Computed values

## trigonal Al2PSb (space group #156)
MACE-MPA-0+D3(BJ) (machine-learned potential) results
atomic volume: 24 Å^3/atom